The (100) surface plane of polar orthorhombic hafnium(IV) oxide (space group Pca2_1) (7.9 Å thick layer) was studied in HSE06@PBE, where its calculated E_gap equals 5.90 eV. Experiment gives bulk HfO2 (phase not stated) a band gap of 5.68 eV.

Within GGA-PBE, the (010) surface of W2SiGe3 (space group Amm2) (9.4 Å film) is found to have a surface energy σ of 1.75 J/m².

Sn at the Ga position (SnGa) in ordered In0.75Ga0.25P0.25Sb0.75 (space group Pmm2) (1 of 4 replaced) was studied in GGA-PBEsol, where its cell parameter a equals 4.444 Å, its unit cell dimension b equals 4.472 Å, its cell length c equals 12.57 Å, its mean distance between the dopant and its 4 nearest neighbours equals 2.844 Å and its per-atom volume change ΔV/V0 equals 1.989 %.

The (10-10) surface plane of carborundum (SiC) (space group P6_3/mmc) (7.5 Å thick layer) was studied in GGA-PBE, where its electronic DOS in a window of about ±0.2 eV centered on the Fermi energy equals 0.428 states/eV per atom.

The (11-20) surface plane of trigonal lithium metaniobate (7.7 Å thick layer) was studied in GGA-PBE, where its EA equals 4.38 eV. As measured, LiNbO3 (R3c) has an electron affinity of 1.5 eV.

RbPb2AsBr2 (space group P-6m2) was studied in optB88-vdW (remark: doubtful: the gap is so narrow that the bands may be inverted), where its electron effective mass equals 0.15 m0.

The (110) surface plane of tetragonal molybdenum monoboride (4.4 Å thick layer) was studied in LDA, where its mean nearest-neighbour (NN) spacing equals 2.003 Å, its geometric slab thickness excluding atomic radii equals 2.666 Å and its shortest nearest-neighbor distance equals 1.753 Å.

The (110) surface of fluorite-type LuH2 (space group Fm-3m) (5.3 Å film) was studied in GGA-PBEsol, where its electronic DOS in a window of about ±0.2 eV centered on the Fermi energy equals 0.306 states/eV per atom.